Simulation summary

CsTlMgBr6 (P312, #149) was studied in r2SCAN+rVV10 shifted to the HSE06 gap, where its refractive index at long wavelengths equals 1.86, its electronic permittivity equals 3.46, its refractive index at 589 nm equals 1.96, its birefringence at long wavelengths equals 0.054, its birefringence at 589 nm equals 0.098 and its Abbe number equals 7.9.
Within r2SCAN shifted to the HSE06 gap, Sn2O(SO4) (P-421c) is found to have a refractive index at 589 nm (across c) of 1.95 and a refractive index at 589 nm (along c) of 1.94.
Within DFT (r2SCAN), Y2PdGa (P2_1/m, #11) is found to have a mean Bader charge (Y) of 1.60 e, a mean Bader charge (Pd) of -1.84 e and a mean Bader charge (Ga) of -1.36 e.
Within DFT (r2SCAN), ZrPd2Pt (Cmcm, #63) is found to have a mean Bader charge (Zr) of 1.87 e, a mean Bader charge (Pd) of -0.46 e and a mean Bader charge (Pt) of -0.94 e.
Within r2SCAN+U, CrW2O6 (P3, #143) is found to have a gap slope with pressure of -3.4 meV/GPa, a calculated gap slope with log volume of 0.83 eV, a calculated least direct gap slope with log volume of 0.76 eV, a log moment slope with log volume of 0.17 and a hydrostatic bulk modulus of 241 GPa.
Ba3CaCu (Pm-3m, #221) was studied in DFT (r2SCAN), where its colour CIELAB (L*) equals 85, its colour CIELAB (a*) equals -6, its colour CIELAB (b*) equals 24 and its colour CIELAB (C*) equals 25.
LiAc2WO6 (P2_1/c, #14) was studied in r2SCAN+U, where its nearest neighbours (W–O) equals 1.98 Å, its nearest neighbours (Li–O) equals 2.14 Å and its nearest neighbours (Ac–O) equals 2.51 Å.
EuPdZn (Pnma) was studied in DFT (r2SCAN), where its elastic constant (C11) equals 90.5 GPa, its elastic constant (C12) equals 46.2 GPa, its elastic constant (C13) equals 49.7 GPa, its elastic constant (C22) equals 101 GPa, its elastic constant (C23) equals 73.7 GPa and its elastic constant (C33) equals 94.3 GPa.